Formula & Symmetry & Case & Theory & Spin polarisation near the Fermi level [%] & Largest spin moment on one atom [μB] & Energy relative to the unstrained cell [meV/atom] \\
\hline
Ba2 Ir1 Ni1 O6 & Fm$\bar{3}$m, cubic & (001) biaxial strain, ε = +1% & PBEsol & 50.35 & 1.669 & 1.693 \\